initially bare α-MoO3(010), after adsorbing 10.8 HCl per nm², 1.29 nm² cell / r2SCAN+rVV10 (remark: a rebuilt layer, which a real surface needn't reach; from a provisional projection; the slab may be too thin) / average Mo-O back-bond ICOHP before surface modification (bonds that stay intact, surface Mo that receives 1 added Cl) -5.58 eV / post-modification mean ICOHP of surviving back bonds to O at surface Mo bonded to 1 added Cl -6.75 eV
0.9 HCl/nm² adsorbed on hydroxylated monoclinic ZrO2(001) with an initial bridging-OH coverage of 7.5 nm⁻², A = 1.07 nm² per surface cell / r2SCAN+rVV10 (remark: from a provisional projection) / average Zr-O back-bond ICOHP before surface modification (bonds that stay intact, surface Zr that receives 1 added Cl) -4.60 eV / post-modification mean ICOHP of surviving back bonds to O at surface Zr bonded to 1 added Cl -4.14 eV
initially bare α-Al2O3(0001), after replacing 5.1 O per nm² by S, A = 1.37 nm² per surface cell / r2SCAN+rVV10 (remark: a rebuilt layer, which a real surface needn't reach; from a provisional projection) / average Al-O back-bond ICOHP before surface modification (bonds that stay intact, surface Al that receives 1 added S) -5.67 eV / post-modification mean ICOHP of surviving back bonds to O at surface Al bonded to 1 added S -5.44 eV
hydroxylated bixbyite Y2O3(111) (3.1 bridging OH nm⁻²) after exchange of 1.0 OH nm⁻² for Br, A = 1.94 nm² per surface cell / r2SCAN+rVV10 (remark: from a provisional projection) / average Y-O back-bond ICOHP before surface modification (bonds that stay intact, surface Y that receives 1 added Br) -3.66 eV / post-modification mean ICOHP of surviving back bonds to O at surface Y bonded to 1 added Br -3.74 eV
surface obtained from bare rutile GeO2(110) by removing 0.9 O per nm² and incorporating 2 Br for every O lost, A = 1.07 nm² per surface cell / r2SCAN+rVV10 (remark: from a provisional projection; sensitive to the slab's thickness) / average Ge-O back-bond ICOHP before surface modification (bonds that stay intact, surface Ge that receives 1 added Br) -5.55 eV / post-modification mean ICOHP of surviving back bonds to O at surface Ge bonded to 1 added Br -5.49 eV